DFT results

## reaction of WO(NH2)3Cl with NH3 to form WO(NH2)4 and HCl in the gas phase
ωB97M-V//ωB97X-D3(BJ) results
remark: this method missed its lab check on transition metals' reaction enthalpies
ΔH of reaction at 298 K: 99.5 kJ mol⁻¹
reaction Gibbs free energy (T = 100 °C, p = 1 bar): 99.3 kJ mol⁻¹
reaction Gibbs free energy (T = 200 °C, p = 1 bar): 99.0 kJ mol⁻¹
reaction Gibbs free energy (T = 300 °C, p = 1 bar): 98.5 kJ mol⁻¹
reaction Gibbs free energy (T = 400 °C, p = 1 bar): 97.8 kJ mol⁻¹

## SiO2 on the polar faces of GaN, N atom (bonded to 1 Si at 1.70 Å and 3 Ga at 2.03 to 2.08 Å; bonded to the added Si; 1.3 Å into the GaN from the interface at the Ga face (0001) of GaN) at a Ga dangling bond (backed by three N) with Si in place of the Ga (charge +2; 1.3 Å into the GaN from the interface at the Ga face (0001) of GaN) in a stack
HSE results
remark: one small model of the interface
ground-state intrinsic atomic orbital charge q_IAO of N: -0.92 e

## antipolar orthorhombic (Pbca) HfO2 with Al on 12.5% of the cation sites and compensating vacancies on 3.12% of the O sites, clamped to the polar phase's (111) plane at 0% biaxial strain, in its own lowest orientation, one quasi-random Hf28Al4O62 cell
HSE06 on r²SCAN+rVV10 geometries results
remark: not checked against measurements; a more distorted form of the stress-free polar phase is lower
ΔE vs. polar Pca21 film: 15.2 meV per formula unit

## clean (001) surface of GaAs in the c(4×4)α reconstruction, reaction CCl4(g) → CCl3* + Cl* (dissociative adsorption; CCl3 goes to the As atom and Cl to the Ga atom) at the two atoms of one dimer (bare Ga and bare As), the block's central dimer, A_cell = 1.28 nm²
HSE06-D3(BJ)//r²SCAN+rVV10 results
remark: r2SCAN+rVV10 missed its lab check on barriers
barrier height referenced to the adsorbed state: 0.64 eV
saddle-point energy relative to the separated reactants: -0.08 eV
reverse reaction barrier: 1.99 eV
overall energy barrier (largest rise from any state to a later one): 0.64 eV

## initially bare Ge(100), with buckled dimers (p(2×2)), then modified (added Br: 3.1 per nm²), recoil ejection of Br from the surface, kick along the outward normal to the Br atom, which has 1 Br-Ge bond to the surface and is outermost, 1.28 nm² cell at 0 K
r²SCAN results
initial length of the Br–Ge bond to the surface: 2.33 angstrom
Bader charge on the kicked Br atom before the kick: -0.44 e

## TiN(111), with a full layer of O in the places of the next N, and H on one O in three, gain peak (mostly the antisymmetric C-H stretch of CH3 bonded to Si) in the infrared difference spectrum (after less before, reacting groups only, field normal to the surface, 20 cm-1 line width) of the step O-H* + SiMe3(NMe2) → O-SiMe3* + HNMe2, 0.9 nm² cell
r²SCAN+rVV10 results
remark: not checked against measurements; an idealized termination; the product may have lower forms
ΔIIR gained per cell (equal-height single line): 6.0 km/mol

## Mo (Im-3m), Br atom adsorption on the (110) surface, step-site Br bonded to 2 edge Mo, non-reconstructed (5 4 -1) slab, steps ∥ [1-11], 11.5 Å terraces, 8.1 Å of step per adsorbate
RPBE on rescaled PBEsol geometries results
remark: not checked against measurements
relative energy ΔE with respect to the most favorable terrace site: -0.36 eV

## CH2NH2(a) → CHNH2(a) + H(a) on Ti5Si3(0001)-Si/Ti
rev-vdW-DF2 results
remark: not checked against measurements; the program warned about an electronic state
ΔE of reaction with adsorbates at infinite separation: -0.73 eV

## amorphous Ga-Zn oxide (Ga:Zn = 5:1), Zn atom (with a share of the trapped electrons; neighbours O at 1.91, 1.99 and 2.16 Å; nearest metal Ga at 2.34 Å; 2.56 Å from the defect) at interstitial H (charge -1; as a hydroxyl; nearest metals Zn at 2.5 Å, Ga at 2.5 Å, Zn at 2.6 Å, Ga at 2.8 Å and Ga at 3.0 Å)
r²SCAN results
remark: not checked against measurements; a learned potential made the glass; metals trap two of the electrons; without the cell's charged background, about 0.2 eV higher per unit of positive charge; with the core hole its sign may differ
Zn 1s binding energy shift without final-state effects, relative to the Zn average in the defect-free film: 0.00 eV
Zn 1s binding energy shift without final-state effects, relative to the same atom in the absence of the defect: 0.07 eV

## an O vacancy near the interface of orthorhombic HfO2(100) on amorphous SiO2, 1.9 Å into the amorphous SiO2 from interface 1, total charge 0, reaction: Si-Si + H2 → Si-H + H-Si
RPBE + transition-state theory with a kT/h prefactor results
remark: one path at one site in one model; may include a change elsewhere in the stack; not checked against measurements
log₁₀ of the forward reaction rate (s⁻¹) including zero-point energy at 125 °C: -18.9
log₁₀ of the forward reaction rate (s⁻¹) including zero-point energy at 400 °C: -5.7

## Ag interface diffusion at the Cu(111) ∥ Ti(0001) CSL interface, 4:3 surface unit cells, twist angle 30°, in-plane strain in Ti of -0.6% and -0.6%
GGA-PBEsol results
remark: the same calculation in r2SCAN missed its lab check; an idealized interface
ΔE_sub of Ag relative to the most stable Ag state there: 0.00 eV
relative stability of the Ag_Cu–V_Cu pair (energy above the most stable Ag state there): 0.66 eV

## cell of 16 MgO formula units in the NaCl structure with 8 Cd substituting for Mg, one quasi-random atomic arrangement, lattice vectors frozen at their stress-free values, symmetry P1, pseudo-cubic axes a, b, c from shortest to longest, one domain at 0 K
LDA results
remark: the same calculation in r2SCAN+rVV10 missed its lab check; the gap is narrow, which makes responses unsure; r2SCAN+rVV10 misses the rise in permittivity seen in real (Be,Mg)O films
static relative permittivity εr (lowest principal value): 19.1
median eigenvalue of the static permittivity tensor εs: 21.6
highest principal value of the static permittivity tensor: 25.2